Simulation summary

compound & space group & case & theory & result & lab value \\
\hline
tetragonal Cu1 Sb2 Ti5 & I4/mcm & substitutional hafnium impurity at the titanium site (6-fold site), doped with 10% hafnium & r2SCAN & lattice constant a 10.44 Å; lattice constant c 5.195 Å; mean distance from the doped site to its 6 nearest neighbours 2.744 Å; change in volume per atom 2.204 % & - \\
tetragonal Cu1 Fe1 Pd2 & I4/mmm & - & PBEsol & lattice constant a 3.879 Å; lattice constant c 7.002 Å; density 10.47 g/cm³; mean distance to the nearest neighbour 2.612 Å; shortest distance between two atoms 2.612 Å & - \\
tetragonal In1 Pd2 Si1 Sr1 & P4/nmm & - & r2SCAN & lattice constant a 4.395 Å; lattice constant c 10.68 Å; density 7.137 g/cm³; mean distance to the nearest neighbour 2.681 Å; shortest distance between two atoms 2.404 Å & - \\
rhombohedral Co7 Ge3 Si3 Ti4 & R3m & substitutional gold impurity at the cobalt site (12-fold site), 1 out of 14 & r2SCAN & lattice constant a 10.70 Å; lattice constant c 6.568 Å; mean distance from the doped site to its 12 nearest neighbours 2.653 Å; change in volume per atom 2.353 % & - \\
monoclinic Cd3 O7 Zn4 & Cm & substitutional manganese impurity at the zinc site (site 3 of 4), 1 out of 12 & r2SCAN & lattice constant a 5.795 Å; lattice constant b 3.346 Å; lattice constant c 19.77 Å; mean distance from the doped site to its 4 nearest neighbours 2.049 Å; change in volume per atom 0.481 % & - \\
Ta2O5 & Cmmm & Se substituting for O (site 3 of 3), 2% Se & HSE06 & lattice constant a 3.822 Å; lattice constant b 13.17 Å; lattice constant c 3.831 Å; mean distance from the doped site to its 2 nearest neighbours 2.540 Å; change in volume per atom 0.324 % & - \\
tetragonal La4 Rh1 & I4$_1$/amd & - & r2SCAN & lattice constant a 8.887 Å; lattice constant c 8.774 Å & - \\
cubic Cl6 Rb2 Tc1 & Fm$\bar{3}$m & - & r2SCAN & lattice constant a 9.911 Å & - \\
tetragonal Ag1 Ti2 & I4/mmm & substitutional sodium impurity at the silver site, doped with 11.1% sodium & r2SCAN & lattice constant a 2.914 Å; lattice constant c 12.20 Å; mean distance from the doped site to its 12 nearest neighbours 2.965 Å; change in volume per atom 1.163 % & - \\
orthorhombic Ag1 Sc1 Se2 & P2$_1$2$_1$2$_1$ & - & HSE06 & lattice constant a 3.998 Å; lattice constant b 6.804 Å; lattice constant c 13.19 Å; density 5.752 g/cm³; mean distance to the nearest neighbour 2.702 Å; shortest distance between two atoms 2.697 Å & density = 5.33 g/cm³ (orthorhombic, AgErSe2 type, X-ray density) \\
hexagonal Ag1 Al1 Co2 & P$\bar{6}$m2 & substitutional lead impurity at the silver site, 1 out of 9 & PBEsol & lattice constant a 2.695 Å; lattice constant c 8.206 Å; mean distance from the doped site to its 12 nearest neighbours 2.743 Å; change in volume per atom 1.772 % & - \\
monoclinic Cu2 Ge1 Hg1 Se2 Te2 & C2 & substitutional chlorine impurity at the tellurium site, 1 out of 8 & r2SCAN & lattice constant a 12.96 Å; lattice constant b 5.980 Å; lattice constant c 5.901 Å; mean distance from the doped site to its 4 nearest neighbours 2.691 Å; change in volume per atom -0.502 % & - \\
tetragonal Br1 Cl1 Cs2 F2 & I4mm & - & r2SCAN & lattice constant a 4.269 Å; lattice constant c 19.78 Å & - \\
tetragonal Al2 W1 Zn1 & I$\bar{4}$m2 & - & r2SCAN & lattice constant a 3.703 Å; lattice constant c 8.457 Å; density 8.684 g/cm³; mean distance to the nearest neighbour 2.618 Å; shortest distance between two atoms 2.618 Å & - \\
Fe4PtPd2Ni3 & P4mm & Cr substituting for Fe (site 4 of 4), 12.5% Cr & r2SCAN & lattice constant a 2.665 Å; lattice constant c 17.91 Å; mean distance from the doped site to its 12 nearest neighbours 2.561 Å; change in volume per atom 0.731 % & - \\
trigonal Hf3 N6 Ta1 Zr2 & P3m1 & substitutional phosphorus impurity at the nitrogen site (site 1 of 6), doped with 4.17% phosphorus & r2SCAN & lattice constant a 3.145 Å; lattice constant c 16.55 Å; mean distance from the doped site to its 6 nearest neighbours 2.401 Å; change in volume per atom 2.217 % & - \\
tetragonal C5 Ta4 V1 & I4/mmm & substitutional nitrogen impurity at the carbon site (next to 6 Ta), 1 out of 25 & r2SCAN & lattice constant a 3.125 Å; lattice constant c 22.07 Å; change in volume per atom 0.126 % & - \\
stannite CuZn2InS4 & I-42m & Cd substituting for Zn, 25% Cd & HSE06 & lattice constant a 5.550 Å; lattice constant c 11.11 Å; mean distance from the doped site to its 4 nearest neighbours 2.518 Å; change in volume per atom 3.189 % & - \\
Bi3SbS2Te4 & Pm & - & HSE06+D3 & lattice constant a 7.294 Å; lattice constant b 4.224 Å; lattice constant c 10.44 Å; density 6.997 g/cm³; mean distance to the nearest neighbour 2.881 Å; β of the conventional cell 102.5 ° & - \\
tetragonal Au1 Rh1 V3 & I4mm & - & r2SCAN & lattice constant a 3.035 Å; lattice constant c 15.42 Å & - \\
trigonal O9 Sr3 Ta2 Ti1 & P$\bar{3}$m1 & - & r2SCAN & lattice constant a 5.650 Å; lattice constant c 6.924 Å & - \\
Co5Ni3B4 & Amm2 & - & PBEsol & lattice constant a 6.920 Å; lattice constant b 4.167 Å; lattice constant c 6.989 Å; density 8.470 g/cm³; mean distance to the nearest neighbour 2.078 Å; mean distance from Co to its 15 nearest neighbours 2.432 Å & - \\
Ga2B3P5 & Imm2 & S substituting for P (next to 1 B), 1 in 15 & r2SCAN & lattice constant a 3.424 Å; lattice constant b 17.80 Å; lattice constant c 4.805 Å; mean distance from the doped site to its nearest neighbour 2.000 Å; change in volume per atom -0.464 % & - \\
In3GaTe2Se2 & Cm & - & HSE06+D3 & lattice constant a 7.113 Å; lattice constant b 4.110 Å; lattice constant c 17.58 Å; density 5.394 g/cm³; mean distance to the nearest neighbour 2.697 Å; mean distance from In to its 4 nearest neighbours 2.743 Å & - \\